With r2SCAN with HSE06 band edges, we obtain for interstitial O in diamond-cubic Ge (space group Fd-3m) (with the pure elements as reservoirs) (remark: an unsure finite-size correction; a lower state may be missing; not checked against measurements) a defect formation enthalpy with the Fermi energy at midgap of -1.28 eV and a defect charge state q (EF at midgap) of 0.00 e.
Calculations on Sn incorporated on the In sublattice (Sn_In) in cubic In₂O₃ (Wyckoff site 8a, coordination number 6 with O ligands, mean distance 2.18 Å, each chemical potential equal to the energy per atom of the pure element) with r2SCAN with HSE06 band edges (remark: not checked against measurements) yield a defect formation enthalpy with the Fermi energy at midgap of -1.37 eV and a defect charge state q (EF at midgap) of 1 e.
With r2SCAN with HSE06 band edges, we obtain for Sn on Si's site in GeSi3 (space group P-4m2) (an ordered alloy, on the 2g site with 2 Si + 2 Ge neighbours at a mean 2.38 Å, with the pure elements as reservoirs) (remark: not checked against measurements) a defect formation enthalpy with the Fermi energy at midgap of 0.50 eV and a defect charge state q (EF at midgap) of 0.00 e.
Calculations on La incorporated on the Mg sublattice (La_Mg) in normal spinel MgAl₂O₄ (μi = μi(pure element) for every species) with r2SCAN with HSE06 band edges (remark: not checked against measurements) yield a defect formation enthalpy with the Fermi energy at midgap of 0.88 eV and a defect charge state q (EF at midgap) of 1 e.
Calculations on B on Mo's site in 3R-MoS2 (space group R3m) (with the pure elements as reservoirs) with r2SCAN+rVV10 with HSE06 band edges (remark: not checked against measurements) yield a defect formation enthalpy with the Fermi energy at midgap of 5.01 eV and a defect charge state q (EF at midgap) of -1 e.
With r2SCAN with HSE06 band edges, we obtain for Na on Zn's site in ZnInGaO4 (space group R3m) (with the pure elements as reservoirs) (remark: not checked against measurements) a defect formation enthalpy with the Fermi energy at midgap of 1.59 eV and a defect charge state q (EF at midgap) of -1 e.
Calculations on F incorporated on the P sublattice (F_P) in In₄AsP₃ (space group P-43m, #215) (ordered alloy, chemical potentials referenced to the elemental phases) with r2SCAN+rVV10 with HSE06 band edges (remark: not checked against measurements) yield a defect formation enthalpy with the Fermi energy at midgap of -1.81 eV and a defect charge state q (EF at midgap) of 0.00 e.
With hybrid DFT (HSE06), we obtain for the As interstitial (Asᵢ) in baddeleyite (ZrO₂) (μi = μi(pure element) for every species) (remark: a lower state may be missing; not checked against measurements) a defect formation enthalpy with the Fermi energy at midgap of 3.38 eV, a defect charge state q (EF at midgap) of 3 e, a ΔEf(q = +3) with the Fermi energy at the VBM of -4.53 eV, a ΔEf(q = +1) with the Fermi energy at the VBM of 1.72 eV, a ΔEf(q = -1) with the Fermi energy at the VBM of 9.96 eV and a ΔEf(q = -3) with the Fermi energy at the VBM of 18.57 eV.
With rev-vdW-DF2 with HSE06 band edges, we obtain for Sb incorporated on the P sublattice (Sb_P) in InP (μi = μi(pure element) for every species) (remark: not checked against measurements) a defect formation enthalpy with the Fermi energy at midgap of 0.77 eV and a defect charge state q (EF at midgap) of 0.00 e.
With rev-vdW-DF2 with HSE06 band edges, we obtain for interstitial Si in B-Ta2O5 (space group C2/c) (with the pure elements as reservoirs) (remark: a lower state may be missing; an unsure finite-size correction; not checked against measurements) a defect formation enthalpy with the Fermi energy at midgap of -4.23 eV and a defect charge state q (EF at midgap) of 4 e.
Calculations on the W interstitial (Wᵢ) in Si (μi = μi(pure element) for every species) with rev-vdW-DF2 with HSE06 band edges (remark: a lower state may be missing; not checked against measurements) yield a defect formation enthalpy with the Fermi energy at midgap of 3.29 eV and a defect charge state q (EF at midgap) of 0.00 e.
With hybrid DFT (HSE06), we obtain for the H interstitial (Hᵢ) in 1T-HfS₂ (space group P-3m1, #164) (μi = μi(pure element) for every species) (remark: not checked against measurements) a defect formation enthalpy with the Fermi energy at midgap of 0.27 eV, a defect charge state q (EF at midgap) of 1 e, a ΔEf(q = +1) with the Fermi energy at the VBM of -0.65 eV and a ΔEf(q = -1) with the Fermi energy at the VBM of 2.59 eV.
With r2SCAN with HSE06 band edges, we obtain for B incorporated on the N sublattice (B_N) in YAl₃N₄ (space group Cm, #8) (chemically ordered alloy, host site 2a with 2 Al/2 Y coordination, d_avg = 1.99 Å, in the growth limit that most favors the defect, μ_B = -0.57 eV and μ_N = -2.89 eV vs. the elements) (remark: the host itself is unstable; the chemical potentials are unsure; not checked against measurements) a defect formation enthalpy with the Fermi energy at midgap of 1.04 eV.
Calculations on the C interstitial (Cᵢ) in wurtzite CdS (space group P6₃mc, #186) (μi = μi(pure element) for every species) with r2SCAN+rVV10 with HSE06 band edges (remark: a lower state may be missing; not checked against measurements) yield a defect formation enthalpy with the Fermi energy at midgap of 4.72 eV and a defect charge state q (EF at midgap) of 1 e.
With r2SCAN with HSE06 band edges, we obtain for Ba incorporated on the Al sublattice (Ba_Al) in α-Al₂O₃ (μi = μi(pure element) for every species) (remark: not converged with the cell's size; not checked against measurements) a defect formation enthalpy with the Fermi energy at midgap of 7.56 eV and a defect charge state q (EF at midgap) of -1 e.
With r2SCAN with HSE06 band edges, we obtain for vanadium incorporated on the Ti sublattice in anatase TiO₂ (space group I4₁/amd, #141) (μi = μi(pure element) for every species) (remark: not checked against measurements) a defect formation enthalpy with the Fermi energy at midgap of 1.71 eV and a defect charge state q (EF at midgap) of 1 e.
Calculations on the Ru interstitial (Ruᵢ) in α-As₂Se₃ (μi = μi(pure element) for every species) with rev-vdW-DF2 with HSE06 band edges (remark: a lower state may be missing; not checked against measurements) yield a defect formation enthalpy with the Fermi energy at midgap of 1.03 eV and a defect charge state q (EF at midgap) of 1 e.
Calculations on Sc incorporated on the Sn sublattice (Sc_Sn) in rutile SnO₂ (μi = μi(pure element) for every species) with hybrid DFT (HSE06) (remark: a lower state may be missing; a hybrid suits this metal reservoir poorly; not checked against measurements) yield a defect formation enthalpy with the Fermi energy at midgap of -3.35 eV, a defect charge state q (EF at midgap) of -1 e, a ΔEf(q = +1) with the Fermi energy at the VBM of -2.84 eV, a ΔEf(q = 0) with the Fermi energy at the VBM of -2.48 eV and a ΔEf(q = -1) with the Fermi energy at the VBM of -1.92 eV.
With hybrid DFT (HSE06), we obtain for H on Se's site in gamma-InSe (space group R3m) (on the 3a site with 3 In neighbours at a mean 2.65 Å, with the pure elements as reservoirs) (remark: not checked against measurements) a defect formation enthalpy with the Fermi energy at midgap of 2.75 eV, a defect charge state q (EF at midgap) of 1 e, a ΔEf(q = +1) with the Fermi energy at the VBM of 2.17 eV and a ΔEf(q = -1) with the Fermi energy at the VBM of 3.67 eV.
With r2SCAN with HSE06 band edges, we obtain for Si on Ga's site in alpha-Ga2O3 (space group R-3c) (with the pure elements as reservoirs) (remark: not checked against measurements) a defect formation enthalpy with the Fermi energy at midgap of -2.51 eV and a defect charge state q (EF at midgap) of 1 e.
With rev-vdW-DF2 with HSE06 band edges, we obtain for Zn incorporated on the W sublattice (Zn_W) in 2H-WS₂ (space group P6₃/mmc, #194) (μi = μi(pure element) for every species) (remark: a lower state may be missing; not checked against measurements) a defect formation enthalpy with the Fermi energy at midgap of 4.58 eV and a defect charge state q (EF at midgap) of -1 e.
Calculations on Y on Ge's site in alpha-GeSe (space group Pnma) (with the pure elements as reservoirs) with r2SCAN+rVV10 with HSE06 band edges (remark: not converged with the cell's size; not checked against measurements) yield a defect formation enthalpy with the Fermi energy at midgap of -3.74 eV and a defect charge state q (EF at midgap) of 1 e.
Calculations on Au incorporated on the W sublattice (Au_W) in 2H-WSe₂ (μi = μi(pure element) for every species) with rev-vdW-DF2 with HSE06 band edges (remark: not checked against measurements) yield a defect formation enthalpy with the Fermi energy at midgap of 5.16 eV and a defect charge state q (EF at midgap) of 0.00 e.
Calculations on the H interstitial (Hᵢ) in Si₂CN₄ (space group Aea2, #41) (μi = μi(pure element) for every species) with rev-vdW-DF2 with HSE06 band edges (remark: a lower state may be missing; not checked against measurements) yield a defect formation enthalpy with the Fermi energy at midgap of 0.79 eV and a defect charge state q (EF at midgap) of -1 e.